crystal, space group, theory, calculated G₀W₀ quasiparticle band gap [eV], measured
hexagonal LiCl (lithium chloride), "P6₃mc, No. 186", G0W0@r2SCAN, 9.42, "LiCl (Fm-3m): band gap = 9.5 eV (approximate, exciton absorption not clearly separated, optical absorption)"